First-principles data

HgCdBe₃Se₅ (Cc) by DD-r2SCANH with spin-orbit coupling => Eg^dir − Eg (DD-r2SCANH) 0.00 eV
bixbyite Al₂O₃ (Ia3̄) by DD-r2SCANH => Eg^dir − Eg (DD-r2SCANH) 0.03 eV
RaAg₂SnS₄ (I222) by DD-r2SCANH with spin-orbit coupling => Eg^dir − Eg (DD-r2SCANH) 0.57 eV
As₆S₅ (P1) by DD-r2SCANH with spin-orbit coupling => Eg^dir − Eg (DD-r2SCANH) 0.09 eV
MgZrS₃ (R3̄) by DD-r2SCANH with spin-orbit coupling => Eg^dir − Eg (DD-r2SCANH) 0.39 eV
Li2Ba2Mg2Al2GeSiN8 (P1) by DD-r2SCANH with spin-orbit coupling => Eg^dir − Eg (DD-r2SCANH) 0.01 eV
HgIn₄Ge₄Si₅As₆ (Cc) by DD-r2SCANH with spin-orbit coupling => Eg^dir − Eg (DD-r2SCANH) 0.00 eV
Si₄B₄O₇N₄H₂ (Pm) by DD-r2SCANH => Eg^dir − Eg (DD-r2SCANH) 0.44 eV
HfMo₂O₈ (P3̄m1) by DD-r2SCANH with spin-orbit coupling => Eg^dir − Eg (DD-r2SCANH) 0.05 eV
MgHfGe₃O₉ (R3̄) by DD-r2SCANH with spin-orbit coupling => Eg^dir − Eg (DD-r2SCANH) 0.18 eV
Ag₂HgGeS₄ (I4̄2m) by DD-r2SCANH with spin-orbit coupling => Eg^dir − Eg (DD-r2SCANH) 0.00 eV
Hf₄Zr₁₆O₃₇S (P1) by DD-r2SCANH with spin-orbit coupling => Eg^dir − Eg (DD-r2SCANH) 0.02 eV
Be2Sn2AsP3 (C2) by DD-r2SCANH with spin-orbit coupling => Eg^dir − Eg (DD-r2SCANH) 0.18 eV
LiInS2 (I41/amd) by DD-r2SCANH with spin-orbit coupling => Eg^dir − Eg (DD-r2SCANH) 0.63 eV
La₃InSe₆ (Cmc2₁) by DD-r2SCANH with spin-orbit coupling => Eg^dir − Eg (DD-r2SCANH) 0.13 eV
Li₁₁CuMo₆O₂₄ (P1) by DD-r2SCANH with spin-orbit coupling => Eg^dir − Eg (DD-r2SCANH) 0.00 eV
CaGaAlSiN₄ (P3₁) by DD-r2SCANH with spin-orbit coupling => Eg^dir − Eg (DD-r2SCANH) 0.03 eV
Ca6Ga2As2Se5 (P63/mmc) by DD-r2SCANH with spin-orbit coupling => Eg^dir − Eg (DD-r2SCANH) 0.04 eV
Al₅Si₄C₄N₅ (P3m1) by DD-r2SCANH => Eg^dir − Eg (DD-r2SCANH) 1.28 eV
ZnGa₄As₄Te (I4̄) by DD-r2SCANH with spin-orbit coupling => Eg^dir − Eg (DD-r2SCANH) 0.00 eV
Lu₂MoO₆ (C2/c) by DD-r2SCANH with spin-orbit coupling => Eg^dir − Eg (DD-r2SCANH) 0.00 eV
BaAgCuGeS4 (I-4) by DD-r2SCANH with spin-orbit coupling => Eg^dir − Eg (DD-r2SCANH) 0.28 eV
HP3-SiS₂ by DD-r2SCANH => Eg^dir − Eg (DD-r2SCANH) 0.12 eV
Be₃TeSe₂ (P3m1) by DD-r2SCANH with spin-orbit coupling => Eg^dir − Eg (DD-r2SCANH) 1.17 eV